First-principles data

- Al2Si2O7 (space group C2/m): r2SCAN+D3(BJ) volume 9.7 Å³/atom
- RbBe4As3 (space group C2/m): PBEsol volume 17.7 Å³/atom
- Sr2PbB3P3O15 (space group C2): PBEsol volume 11.7 Å³/atom
- Ge3Si2C (space group I-4m2): r2SCAN volume 18.0 Å³/atom
- GaB4AsP3Sb (space group P1): r2SCAN volume 14.7 Å³/atom
- Ag2Al (space group C2/c): r2SCAN volume 16.5 Å³/atom
- V5GaAl2 (space group I4/mmm): r2SCAN volume 13.8 Å³/atom
- CsAg2Br3 (space group Cmcm): PBEsol volume 33.0 Å³/atom